DFT results

Formula & Space group & Case & Functional & Remark & Result \\
\hline
cobalt metal & P6₃/mmc & Si randomly substituted for Co, 6.2 per 100 host sites, ferromagnetic initial configuration, static lattice, directionally averaged & PBEsol + Kubo-Greenwood & not checked against measurements & residual resistivity ρ_↑ of the spin channel parallel to the initial magnetic moments 29 μΩ-cm; residual resistivity ρ_↓ of the spin channel antiparallel to the initial magnetic moments 130 μΩ-cm \\
structurally amorphous Co₆₅Al₃₅ & - & melt-quenched, begun with parallel moments, atoms at rest & PBEsol + Kubo-Greenwood & this method missed its lab check on glasses; one sample is partly crystalline; a learned potential made the glass & residual resistivity of one spin channel alone (spin parallel to the starting moments) 170 μΩ cm; residual resistivity of one spin channel alone (spin antiparallel to the starting moments) 310 μΩ cm \\
Os₂Al₃ & I4/mmm & disorder due to antisite defects, long-range order parameter 0.00, where 1 is ordered and 0 random, begun with parallel moments, atoms at rest, averaged over directions & r²SCAN + Kubo-Greenwood on PBEsol geometries & not checked against measurements; the lattice partly rebuilt itself on relaxing; a cell changed shape, which a film might not allow; this functional tends to overestimate metals' moments & residual resistivity ρ_↑ of the spin channel parallel to the initial magnetic moments 600 μΩ-cm; residual resistivity ρ_↓ of the spin channel antiparallel to the initial magnetic moments 600 μΩ-cm \\
cobalt monosilicide & P2₁3 & disorder due to antisite defects, long-range order parameter 0.50, where 1 is ordered and 0 random, begun with parallel moments, atoms at rest, averaged over directions & LDA + Kubo-Greenwood on PBEsol geometries & not checked against measurements; the true value may be far higher, owing to localization; the lattice partly rebuilt itself on relaxing; a cell changed shape, which a film might not allow; not fully relaxed & residual resistivity ρ_↑ of the spin channel parallel to the initial magnetic moments 500 μΩ-cm; residual resistivity ρ_↓ of the spin channel antiparallel to the initial magnetic moments 510 μΩ-cm \\